First-principles data

rev-vdW-DF2 predicts that the band of the O-H stretch of weakly hydrogen-bonded OH bonded to Si (the higher in wavenumber of 2 such; 2 modes per cell) at the reacting site before the step O-SiMe3* + SiCl4 → O-SiCl3* + SiMe3Cl (earlier: SiMe3(NMe2) binds at O-H and loses NMe2 as HNMe2) on α-cristobalite SiO2(101) with 4.9 single silanols per nm² (1.6 nm² cell) (remark: such values missed their lab check in r2SCAN+rVV10) has a harmonic wavenumber (intensity-weighted mean) of 3608 cm-1.